Compound	Symmetry	Theory	Result
YHfRu$_{2}$	P4/mmm	DFT (r2SCAN)	unscreened plasma energy of the conduction electrons 5.85 eV; minimum unscreened ħω_p over polarizations 5.67 eV; energy of the lowest plasmon mode 11.78 eV; percentage of solar radiation absorbed by an opaque slab 45 %; light transmittance τ$_{v}$ of a 10 nm layer 29 %; width of the hyperbolic frequency range 0.00 eV
Y$_{3}$Os$_{4}$Ge$_{13}$	Pm-3n	DFT (r2SCAN)	single-crystal elastic constant C11 238 GPa; single-crystal elastic constant C12 72.5 GPa; single-crystal elastic constant C44 67.1 GPa